First-principles data

Formula	Space group	System	Functional	Result
Pt2Ga3	P-3m1	(0001) surface, 20.9 Å film	PBEsol	mean distance to the nearest neighbour 2.552 Å; distance between the film's outermost nuclei 19.29 Å; shortest distance between two atoms 2.490 Å
GeSiO$_{4}$(100) surface	Cmmm	film thickness 6.1 Å	r²SCAN	mean distance to the nearest neighbour 1.735 Å; distance between the film's outermost nuclei 5.772 Å; shortest distance between two atoms 1.654 Å
zinc-blende indium monoantimonide(110) surface	F$\bar{4}$3m	film thickness 11.5 Å	r²SCAN	mean distance to the nearest neighbour 2.827 Å; distance between the film's outermost nuclei 9.823 Å; shortest distance between two atoms 2.807 Å
PbSnSeTe(11$\bar{2}$0) surface	R3m	film thickness 8.8 Å	PBEsol	mean distance to the nearest neighbour 2.838 Å; distance between the film's outermost nuclei 6.747 Å; shortest distance between two atoms 2.752 Å
CoPtNi(010) surface	Imm2	film thickness 5.4 Å	PBEsol	mean distance to the nearest neighbour 2.479 Å; distance between the film's outermost nuclei 3.592 Å; shortest distance between two atoms 2.459 Å
PdSeS	P21/c	(001) surface, 5.7 Å film	PBEsol	mean distance to the nearest neighbour 2.242 Å; distance between the film's outermost nuclei 4.697 Å; shortest distance between two atoms 2.034 Å
fcc elemental ruthenium(311) surface	-	film thickness 6.9 Å	PBE	mean distance to the nearest neighbour 2.568 Å; distance between the film's outermost nuclei 5.377 Å; shortest distance between two atoms 2.568 Å
NbC (niobium(IV) carbide)	-	(001) surface slab, about 11 Å thick, with titanium in place of the outermost niobium	PBE	mean distance to the nearest neighbour 2.149 Å; height between the outermost atoms 8.852 Å; distance from a replaced site to the nearest atom of the rest of the film 2.051 Å